a single O adatom on Pd(111) by PBEsol -> distance to the nearest Pd atom (at its lowest site) 1.97 Å, height above the clean surface's outermost atom (at its lowest site) 1.13 Å, Bader charge (at its lowest site) -0.68 e, magnitude of its Hirshfeld spin moment (at its lowest site) 0.00 μB, energy in the hcp hollow less that in the fcc hollow 0.218 eV